DFT results

formula  case  theory  remark  result
clean (110) surface of tungsten  C atom (in C3NiO3; bonded to O and Ni, and to 3 W of the surface; one of 2 alike) of the adsorbed product of the step Ni(CO)4 → Ni(CO)3* + CO*, at a coverage of 0.88/nm²  r²SCAN on r²SCAN+rVV10 geometries  the product may have lower forms  Bader charge of C (ground state) -0.05 e; Bader charge of C (with the core hole, counting its charge) -0.65 e; adsorbate's gain of Bader electrons with the core hole (which overstates the charge transfer) 1.06; range of the initial-state C 1s shifts over the like atoms (highest less lowest) 0.33 eV
(2×1)-reconstructed Si(100) surface with each dimer atom capped by one Cl  C atom (in C2H2; bonded to H and C, and to Cl of the surface) of reacted C2H2 (turned into C2H2Cl (with Cl from the slab, on Si)), at a coverage of 0.85/nm²  r²SCAN on r²SCAN+rVV10 geometries  other products may be lower; less sure, as electrons probably drifted into a level that the hole pulls down  Bader charge of C (with the core hole, counting its charge) -0.96 e; adsorbate's gain of Bader electrons with the core hole (which overstates the charge transfer) 0.83